Computed values

We ran HSE06 ΔSCF on r2SCAN+rVV10 geometries on an S atom (in C2H5S; bonded to C, and to Zn of the surface; accepting an H bond from O) of reacted EtSH (split into C2H5S (on Zn) and H (on O)) on hydroxylated wurtzite ZnO(0001), with 5.6 bridging OH per nm² (coverage 0.92 per nm²) (remark: not checked against measurements; the slab has an unscreened polarization field; other products may be lower) and found that its core-level S 2p3/2 binding-energy shift (relative to S bonded to H and C in gaseous EtSH) is -4.18 eV.